At the PBE0 level, Na6AsPS8 (Pm) (+1% uniaxial strain along [001]) shows a calculated E_g of 4.16 eV. At the DD-RSH-CAM level, C16H16N2Te4 (P-1, triclinic) shows a calculated E_g of 1.76 eV. At the SCAN+rVV10 level, BaPdPt2O6 (Cmmm, orthorhombic) shows a calculated E_g of 0.00 eV. At the hybrid DFT (HSE06) level, TaTi3Si4C8 (R3m, rhombohedral) shows a calculated E_g of 0.00 eV. According to vdW-DF-C09, B1 rubidium fluoride (uniaxially strained by +2% along [001], zero transverse strain) has a calculated E_g of 5.66 eV. Experimentally, unstrained RbF (cubic NaCl, Fm-3m) has a band gap of 10.0 eV. At the WC level, Au3InBi (P3m1, trigonal) ((0001) biaxial strain, ε = +1%) shows a calculated E_g of 0.00 eV. At the B1WC level, MgAgAlSe3 (Cm, monoclinic) (Cm atomic arrangement with 71% mixed pairs) shows a calculated E_g of 1.78 eV. At the PBE0+SOC level, BaPdO3 (P63/mmc, hexagonal) shows a calculated E_g of 3.91 eV. According to DFT (LDA), downeyite (selenium(IV) oxide) (strained +6.75% in shear between [110] and [001]) has a calculated E_g of 3.41 eV. According to mBEEF, NbWMo2 (Fm-3m, cubic) (lattice fixed to that of NbWCr2) has a calculated E_g of 0.00 eV. At the hybrid DFT (HSE06) level, Ni4AgSe8 (F-43m, cubic) shows a calculated E_g of 0.00 eV. At the r²SCAN+rVV10 level, Mn5Ru (Amm2, orthorhombic) shows a calculated E_g of 0.00 eV. At the hybrid DFT (HSE06) level, Mg3Al2P4 (C2/c) (at 1.5 GPa) shows a calculated E_g of 1.90 eV. At the hybrid DFT (HSE06) level, SrSn3Ti4O12 (Amm2, orthorhombic) (under 16 GPa) shows a calculated E_g of 1.78 eV. According to BLYP, spinel CdCr2S4 (Fd-3m) has a calculated E_g of 0.32 eV. In experiments on it, the optical gap is 1.6 eV (spinel, 300 K, approximate). At the HISS level, Na2NiS2 (Ibam, orthorhombic) (remark: not the ground state; doubtful: it relaxed to a cell whose proportions differ from the given one's by over 8%) shows a calculated E_g of 2.01 eV.